Simulation summary

DFT (LDA) run on SrPt₂Cu₃ (space group P6/mmm, hexagonal) finished: mean density of states in a window of roughly ±0.2 eV centred on E_F = 0.396 states/eV per atom
r2SCAN+D3(BJ) run on Pd₂Zn₃ (space group R-3m, rhombohedral) finished: mean density of states in a window of roughly ±0.2 eV centred on E_F = 0.187 states/eV per atom
LDA (VWN) run on IrPtAl₂ (space group Cmme, orthorhombic), cell parameters taken from IrCuAl₂ finished: mean density of states in a window of roughly ±0.2 eV centred on E_F = 0.428 states/eV per atom
DFT (r2SCAN) run on HfAsN (space group P4/nmm, tetragonal) finished: mean density of states in a window of roughly ±0.2 eV centred on E_F = 0.106 states/eV per atom
BEEF-vdW run on MgZr₃ (space group I4/mmm, tetragonal) (remark: doubtful: the average over energy may be far from the value at the Fermi level itself, and can even change the other way) finished: mean density of states in a window of roughly ±0.2 eV centred on E_F = 0.839 states/eV per atom
DFT (r2SCAN) run on Ti₃Mo₂Cu (space group P4/mmm, tetragonal) finished: mean density of states in a window of roughly ±0.2 eV centred on E_F = 1.071 states/eV per atom
hybrid DFT (HSE06) run on CoNiGe₂Si₂ (space group R-3m, rhombohedral) finished: mean density of states in a window of roughly ±0.2 eV centred on E_F = 0.149 states/eV per atom
hybrid DFT (HSE06) run on Al4N3P (space group P3m1), on the lattice of Ga4N3P finished: mean density of states in a window of roughly ±0.2 eV centred on E_F = 0.024 states/eV per atom
TM run on Cu₃Ni (space group R-3m, rhombohedral) finished: mean density of states in a window of roughly ±0.2 eV centred on E_F = 0.509 states/eV per atom, average v_F = 5.488 10⁵ m/s
LAK run on TaRu₅ (space group P-62m, hexagonal) finished: mean density of states in a window of roughly ±0.2 eV centred on E_F = 1.082 states/eV per atom
MS-B86bl run on CaSn2Sb (space group P4/mmm) finished: mean density of states in a window of roughly ±0.2 eV centred on E_F = 0.512 states/eV per atom
OFR2 run on NbV2C2 (space group R-3m) finished: mean density of states in a window of roughly ±0.2 eV centred on E_F = 0.511 states/eV per atom
r2SCAN-L run on La2Ru2Zn (space group Immm) finished: mean density of states in a window of roughly ±0.2 eV centred on E_F = 0.628 states/eV per atom
DFT (r2SCAN) run on PdF3 (space group R-3c), +5.4% shear strain between [1-100] and [11-20] finished: mean density of states in a window of roughly ±0.2 eV centred on E_F = 0.548 states/eV per atom, energy relative to the unstrained structure = 1.905 meV per atom, stress in shear = 0.877 GPa
DFT (r2SCAN) run on RuNiCu (space group I4mm, tetragonal) finished: mean density of states in a window of roughly ±0.2 eV centred on E_F = 1.179 states/eV per atom, average v_F = 2.938 10⁵ m/s, Drude ħω_p (rms average over x, y and z) = 5.495 eV, Drude plasma frequency for light polarized in the basal plane = 5.863 eV, intraband plasma energy for polarisation parallel to the c axis = 4.671 eV, ⟨ρλ⟩ (orientational average) = 6.255 10⁻¹⁶ Ω m²
DFT (LDA) run on Sn₃InO (space group Pm-3m, cubic), biaxially strained by -1% in the (001) plane finished: mean density of states in a window of roughly ±0.2 eV centred on E_F = 0.402 states/eV per atom, energy relative to the unstrained structure = 1.988 meV per atom, mean biaxial stress (tension positive) = -1.383 GPa
DFT (r2SCAN) run on ScZrGe (space group P4/nmm, tetragonal) finished: mean density of states in a window of roughly ±0.2 eV centred on E_F = 0.587 states/eV per atom, Drude ħω_p (rms average over x, y and z) = 3.015 eV, Drude plasma frequency for light polarized in the basal plane = 3.456 eV, intraband plasma energy for polarisation parallel to the c axis = 1.841 eV, ⟨ρλ⟩ (orientational average) = 20.94 10⁻¹⁶ Ω m², in-plane ρ_0 × λ (⊥ c) = 16.65 10⁻¹⁶ Ω m²
optB86b-vdW run on La₂Rh₃Au (space group R-3m, rhombohedral) finished: mean density of states in a window of roughly ±0.2 eV centred on E_F = 0.664 states/eV per atom
LDA (VWN) run on Sc₂Te (space group I4/mmm, tetragonal) finished: mean density of states in a window of roughly ±0.2 eV centred on E_F = 0.990 states/eV per atom
HSE03+SOC run on TiNb₃C₂P₂ (space group P3m1, trigonal) finished: mean density of states in a window of roughly ±0.2 eV centred on E_F = 0.236 states/eV per atom
MS1 run on Pt₂Zn₂Sn (space group P-3m1, trigonal) finished: mean density of states in a window of roughly ±0.2 eV centred on E_F = 0.371 states/eV per atom
r2SCAN+rVV10 run on Zr3NiO (space group Cmcm) finished: mean density of states in a window of roughly ±0.2 eV centred on E_F = 0.653 states/eV per atom
TASK run on VCu (space group Cmmm, orthorhombic), cell parameters taken from VIr finished: mean density of states in a window of roughly ±0.2 eV centred on E_F = 1.246 states/eV per atom, average v_F = 1.920 10⁵ m/s
HISS run on MgIrSb (space group F-43m, cubic) finished: mean density of states in a window of roughly ±0.2 eV centred on E_F = 0.452 states/eV per atom, average v_F = 9.114 10⁵ m/s